With r2SCAN+rVV10, we obtain for In4GeTe4 (space group P-3m1) an elongation of the Wulff polyhedron of 1, a flatness of the Wulff polyhedron of 4.48, a Wulff area fraction of the main facet family of 71 %, an average surface energy of the equilibrium crystal shape of 0.27 J/m^2, a formation energy E_f of 5 nm NPs of -0.264 eV per atom and a degree of sphericity of the equilibrium crystal habit of 0.64.
Calculations on Cs2SnTeSe2 (space group C2/m) with r2SCAN+rVV10 yield an elongation of the Wulff polyhedron of 1.3, a flatness of the Wulff polyhedron of 1.17, a Wulff area fraction of the main facet family of 32 %, an average surface energy of the equilibrium crystal shape of 0.20 J/m^2, a formation energy E_f of 5 nm NPs of -0.952 eV per atom and a degree of sphericity of the equilibrium crystal habit of 0.89.
Calculations on intermetallic KThPt4 (space group #155) with r²SCAN yield an elongation of the Wulff polyhedron of 1, a flatness of the Wulff polyhedron of 2.49, a Wulff area fraction of the main facet family of 51 %, an average surface energy of the equilibrium crystal shape of 0.77 J/m^2, a formation energy E_f of 5 nm NPs of -0.652 eV per atom and a degree of sphericity of the equilibrium crystal habit of 0.81.
With r²SCAN, we obtain for four-layer hexagonal barium ruthenium trioxide an elongation of the Wulff polyhedron of 1.23, a flatness of the Wulff polyhedron of 1, a Wulff area fraction of the main facet family of 38 %, an average surface energy of the equilibrium crystal shape of 1.07 J/m^2, a formation energy E_f of 5 nm NPs of -1.933 eV per atom and a degree of sphericity of the equilibrium crystal habit of 0.96.
Calculations on Cs2Ca6Au2PbSb3 (space group I4mm) with r2SCAN+rVV10 yield an elongation of the Wulff polyhedron of 1, a flatness of the Wulff polyhedron of 3.28, a Wulff area fraction of the main facet family of 59 %, an average surface energy of the equilibrium crystal shape of 0.38 J/m^2, a formation energy E_f of 5 nm NPs of -0.787 eV per atom and a degree of sphericity of the equilibrium crystal habit of 0.74.
With r²SCAN, we obtain for BaMg2Si2O7 (space group C2/c) an elongation of the Wulff polyhedron of 1.1, a flatness of the Wulff polyhedron of 1.25, a Wulff area fraction of the main facet family of 27 %, an average surface energy of the equilibrium crystal shape of 1.04 J/m^2, a formation energy E_f of 5 nm NPs of -3.034 eV per atom and a degree of sphericity of the equilibrium crystal habit of 0.92.
Calculations on Zr4Si4As2SeS (space group #129) with r²SCAN yield an elongation of the Wulff polyhedron of 1, a flatness of the Wulff polyhedron of 8.87, a Wulff area fraction of the main facet family of 82 %, an average surface energy of the equilibrium crystal shape of 0.38 J/m^2 and a degree of sphericity of the equilibrium crystal habit of 0.47.
With r2SCAN+U, we obtain for Rb2LiFeF6 (space group Fm-3m) an elongation of the Wulff polyhedron of 1, a flatness of the Wulff polyhedron of 1, an average surface energy of the equilibrium crystal shape of 0.37 J/m^2, a formation energy E_f of 5 nm NPs of -2.935 eV per atom and a degree of sphericity of the equilibrium crystal habit of 0.90.
Calculations on Ba2Ta7O9S (space group #107) with r²SCAN yield an elongation of the Wulff polyhedron of 1, a flatness of the Wulff polyhedron of 4.97, a Wulff area fraction of the main facet family of 72 %, an average surface energy of the equilibrium crystal shape of 0.62 J/m^2, a formation energy E_f of 5 nm NPs of -2.353 eV per atom and a degree of sphericity of the equilibrium crystal habit of 0.60.
With r²SCAN, we obtain for the manganese palladium antimonide MnPdSb4 (space group #10) an elongation of the Wulff polyhedron of 1.16, a flatness of the Wulff polyhedron of 1.12, a Wulff area fraction of the main facet family of 44 %, an average surface energy of the equilibrium crystal shape of 0.68 J/m^2, a formation energy E_f of 5 nm NPs of -0.088 eV per atom and a degree of sphericity of the equilibrium crystal habit of 0.91.
With r2SCAN+rVV10, we obtain for the lanthanum lead antimonide La8Pb5Sb (space group #82) an elongation of the Wulff polyhedron of 1, a flatness of the Wulff polyhedron of 1, an average surface energy of the equilibrium crystal shape of 1.04 J/m^2, a formation energy E_f of 5 nm NPs of -0.651 eV per atom and a degree of sphericity of the equilibrium crystal habit of 0.98.
With r²SCAN, we obtain for the rhodium palladium silicide RhPd3Si2 (space group #189) an elongation of the Wulff polyhedron of 1, a flatness of the Wulff polyhedron of 1.07, an average surface energy of the equilibrium crystal shape of 1.58 J/m^2, a formation energy E_f of 5 nm NPs of -0.526 eV per atom and a degree of sphericity of the equilibrium crystal habit of 0.96.
With r2SCAN+U+rVV10, we obtain for the lithium nickel oxide Li2Ni4O5 (space group #164) an elongation of the Wulff polyhedron of 1, a Wulff area fraction of the main facet family of 61 % and an average surface energy of the equilibrium crystal shape of 1.16 J/m^2.
Calculations on Na2Si7As6 (space group P21/m) with r2SCAN+rVV10 yield an elongation of the Wulff polyhedron of 2.11, a flatness of the Wulff polyhedron of 1.86, a Wulff area fraction of the main facet family of 56 %, an average surface energy of the equilibrium crystal shape of 0.44 J/m^2, a formation energy E_f of 5 nm NPs of -0.124 eV per atom and a degree of sphericity of the equilibrium crystal habit of 0.72.
Calculations on the lanthanum indium hydride La2InH2 (space group #139) with r2SCAN+rVV10 yield an elongation of the Wulff polyhedron of 1, a flatness of the Wulff polyhedron of 1.11, an average surface energy of the equilibrium crystal shape of 1.09 J/m^2, a formation energy E_f of 5 nm NPs of -0.553 eV per atom, a degree of sphericity of the equilibrium crystal habit of 0.94 and an area fraction of {001} facets in the Wulff shape of 0.0 %.
With r²SCAN, we obtain for intermetallic AcTh3Ru4 (space group #6) an elongation of the Wulff polyhedron of 1.05, a flatness of the Wulff polyhedron of 1.09, a Wulff area fraction of the main facet family of 25 %, an average surface energy of the equilibrium crystal shape of 1.08 J/m^2, a formation energy E_f of 5 nm NPs of -0.153 eV per atom and a degree of sphericity of the equilibrium crystal habit of 0.94.
With r2SCAN+D4, we obtain for the tantalum telluride Ta2Te3 (space group #12) an elongation of the Wulff polyhedron of 1.19, a flatness of the Wulff polyhedron of 4.51, a Wulff area fraction of the main facet family of 69 %, an average surface energy of the equilibrium crystal shape of 0.32 J/m^2, a formation energy E_f of 5 nm NPs of -0.321 eV per atom and a degree of sphericity of the equilibrium crystal habit of 0.62.
Calculations on intermetallic La2ThScNi4 (space group #6) with r²SCAN yield an elongation of the Wulff polyhedron of 1.03, a flatness of the Wulff polyhedron of 1.2, a Wulff area fraction of the main facet family of 14 %, an average surface energy of the equilibrium crystal shape of 1.15 J/m^2, a formation energy E_f of 5 nm NPs of -0.162 eV per atom and a degree of sphericity of the equilibrium crystal habit of 0.94.
With r²SCAN, we obtain for Sc5As2S (space group #62) an elongation of the Wulff polyhedron of 1.09, a flatness of the Wulff polyhedron of 1.09, a Wulff area fraction of the main facet family of 41 %, an average surface energy of the equilibrium crystal shape of 1.14 J/m^2, a formation energy E_f of 5 nm NPs of -1.179 eV per atom and a degree of sphericity of the equilibrium crystal habit of 0.93.
Calculations on Ce2TeI2 (space group #166) with r2SCAN+rVV10 yield an elongation of the Wulff polyhedron of 1, a flatness of the Wulff polyhedron of 4.22, a Wulff area fraction of the main facet family of 65 %, an average surface energy of the equilibrium crystal shape of 0.23 J/m^2, a formation energy E_f of 5 nm NPs of -1.511 eV per atom and a degree of sphericity of the equilibrium crystal habit of 0.67.
With r²SCAN, we obtain for Chevrel-phase LaMo6Se8 an elongation of the Wulff polyhedron of 1.21, a flatness of the Wulff polyhedron of 1, a Wulff area fraction of the main facet family of 45 %, an average surface energy of the equilibrium crystal shape of 0.52 J/m^2, a formation energy E_f of 5 nm NPs of -0.805 eV per atom and a degree of sphericity of the equilibrium crystal habit of 0.93.
With r²SCAN, we obtain for Sc6Ta3C6S2Br (space group #194) an elongation of the Wulff polyhedron of 1, a flatness of the Wulff polyhedron of 4.28, a Wulff area fraction of the main facet family of 70 %, an average surface energy of the equilibrium crystal shape of 0.76 J/m^2, a formation energy E_f of 5 nm NPs of -1.107 eV per atom and a degree of sphericity of the equilibrium crystal habit of 0.64.
Calculations on the titanium nitride Ti8N5 (space group #115) with r²SCAN yield an elongation of the Wulff polyhedron of 1.01, a flatness of the Wulff polyhedron of 1, a Wulff area fraction of the main facet family of 65 %, an average surface energy of the equilibrium crystal shape of 1.83 J/m^2 and a formation energy E_f of 5 nm NPs of -1.388 eV per atom.
Calculations on intermetallic ThPt3 (space group #194) with r²SCAN yield an elongation of the Wulff polyhedron of 1, a flatness of the Wulff polyhedron of 1.05, a Wulff area fraction of the main facet family of 32 %, an average surface energy of the equilibrium crystal shape of 1.56 J/m^2, a formation energy E_f of 5 nm NPs of -0.919 eV per atom and a degree of sphericity of the equilibrium crystal habit of 0.94.